- BiZrCl₂ (space group P1̄): r²SCAN+rVV10 volume 27 Å³/atom
- Y₂IrPdAl₄ (space group Amm2): r2SCAN meta-GGA states at the Fermi level per eV per atom of its element (Y 4d) 0.91, states at the Fermi level per eV per atom of its element (Ir 5d) 0.38, states at the Fermi level per eV per atom of its element (Pd 4d) 0.16, states at the Fermi level per eV per atom of its element (Al 3p) 0.43
- U₂AsN₂ (space group P3̄m1): r2SCAN meta-GGA (remark: metallic, and in good metals electrons carry most of the heat) bulk over shear modulus 1.69, longitudinal sound speed 4.63 km/s, transverse sound speed 2.66 km/s, mean sound speed 2.96 km/s, Debye temperature 340 K, minimum lattice thermal conductivity 0.83 W/(m K)
- Mg₃VBr₈ (space group R3̄m): r²SCAN+U+rVV10 electrons per atom (filled shells, V 3d) 3.7, band centre from the valence band top (filled shells, V 3d) -0.71 eV, electrons per atom (filled shells, Br 4p) 5.6, band centre from the valence band top (filled shells, Br 4p) -2.95 eV